Within PET-MAD-S 1.6 (machine-learned potential), neutral V_Sr in Sr2Pd4Ga3Al in P-4m2, tetragonal (40-atom supercell, elemental reference states) is found to have an energy of formation of 3.50 eV.
MgZn2S2Se in Cm was studied in DFT-HSE06, where its calculated largest eigenvalue gap in the neighborhood of the Fermi level equals 3.233 eV and its calculated HOMO-LUMO gap equals 3.233 eV.
The (010) surface of MnFeGe in Pmmn (5.7 Å film) was studied in HSE12s, where its density of states within about 0.2 eV of the Fermi energy equals 0.230 states/eV per atom, its spin polarisation near the Fermi level equals 34.49 % and its maximum local spin moment equals 4.419 μB.
Within DFT-r2SCAN, the (001) surface of Hf2Mo2C3 in C2/m, monoclinic (10.4 Å thick film) is found to have a surface energy per unit area of 2.40 J/m2.